First-principles data

r²SCAN+rVV10 predicts that tetrakis(dimethylamido)hafnium adsorbed on a full inhibitor layer of ethanol (bound by EtOH → C2H5O* + ½ H2; 6.7 per nm²), less one molecule per cell, on TiN(100) (clean surface) (simulation cell cross-section 1.78 nm²) (remark: not checked against measurements) has a molecular adsorption energy (negative if bound) of -0.73 eV.

PBE0-D3(BJ) predicts that the gas-phase reaction La(iPrCp)3 + HF → La(iPrCp)2F + iPrCpH (remark: not checked against measurements; the saddle lies below the separated products; the reactants first form a complex; the barrier from the reactants' complex may be much higher) has an activation enthalpy at 298 K (one step, from separated reactants) of -23.2 kJ/mol and an activation entropy at 298 K and 1 bar (one step, from separated reactants) of -140 J/(mol K).

r²SCAN+rVV10 gives the reaction C2H4(g) → C2H4* (addition to dangling bonds; one C atom bonds to each site) at an atom of a step's edge and the lower terrace's nearest (bare C and bare Si) on otherwise H-covered 4H-SiC(0001) with bilayer steps (2.62 nm² cell) (remark: not checked against measurements) an adsorption energy before reaction (negative if bound) of -0.24 eV and a reaction energy (from the separated reactants to the product) of -3.82 eV.

a collision-limit estimate on CCSD(T)//PBE0-D3(BJ) predicts that the gas-phase reaction Hf(NH2)2(NMe2)2 → Hf(NH2)2(NMe2) + NMe2 (remark: not checked against measurements) has a log10 of an upper bound on the high-pressure rate constant in s⁻¹ (200 °C) of -23.9, a log10 of an upper bound on the high-pressure rate constant in s⁻¹ (300 °C) of -16.4 and a log10 of an upper bound on the high-pressure rate constant in s⁻¹ (400 °C) of -11.1.

harmonic transition-state theory on rev-vdW-DF2 predicts that the reaction Mo(CH3C(CH2)(CH3)N)((CH3)3CN)(N(CH3)2)2* → Mo((CH3)3CN)(N(CH3)2)2* + CH3C(CH2)(CH3)N* on Mo(111) (remark: this method missed its lab check on barriers; further bonds break past the saddle) has a log10 of the forward rate constant in s⁻¹ (200 °C) of 10.6, a log10 of the forward rate constant in s⁻¹ (300 °C) of 11.0, a log10 of the forward rate constant in s⁻¹ (400 °C) of 11.3 and a log10 of the backward rate constant in s⁻¹ (300 °C, per site at unit coverages) of -4.8.

HSE06 predicts that O vacancy with added N near the amorphous Al2O3/amorphous InGaZn4O7 interface (distance from interface 1 into the amorphous InGaZn4O7: 1.0 Å) (remark: one site in one model) has a net spin moment (charge state 0) of 1 μB, a length of the N atom's shortest bond, to Al (charge state 0) of 1.932 Å, an intrinsic atomic orbital (IAO) charge of the N atom (charge state 0) of -0.74 e and a largest Hirshfeld spin of one atom, on N (charge state 0) of 0.65 μB.

ωB97M-V//ωB97X-D3(BJ) gives gaseous TiCl2(NH3) (name: amminedichlorotitanium) (remark: not checked against measurements; spin-contaminated) a vertical electron affinity of 0.32 eV.

PBE0-D3(BJ)//ωB97X-D3(BJ) gives the gas-phase dissociative electron attachment e⁻ + Hf(OMe)4 → Hf(OMe)3 + OCH3⁻ (remark: not checked against measurements) a thermochemical threshold energy at 0 K of 3.50 eV.

rev-vdW-DF2 on r²SCAN+rVV10 geometries predicts that one Ti atom on a substrate-free GaS single layer with an isolated S vacancy in the uppermost S plane (remark: not checked against measurements; leaving the opening costs more; a lower state that displaces an atom of the sheet isn't counted) has a barrier to pass through the sheet from its deepest site of 2.25 eV.

r²SCAN with semicore states gives an In atom (bonded to 6 O at 2.09 to 2.55 Å) in amorphous In-Ga oxide (In:Ga = 3:1) (defect-free, quenched sample 1) (remark: such values missed their lab check, which had only other elements; a learned potential made the glass) a quadrupole coupling C_Q of ¹¹⁵In of 352 MHz.

LAK on r²SCAN geometries gives an O atom (bonded to 1 Ga and 2 Zn at 1.80 to 1.88 Å) in amorphous indium gallium zinc oxide with an atomic ratio of In:Ga:Zn = 1:3:6 (quenched structure 3, no defects) (remark: such values missed their lab check; a learned potential made the glass) a quadrupole coupling C_Q of ¹⁷O of 4.61 MHz.

RPBE//r²SCAN+rVV10 gives the etch step *AlH + *H → AlH2(g) (the Al is an adatom, and takes H from the terrace) on Al(111) whose terrace holds 3.6 H atoms per nm² (1.10 nm^2 surface supercell) (remark: not checked against measurements) a reaction energy (to the adsorbed products, before desorption) of -0.73 eV.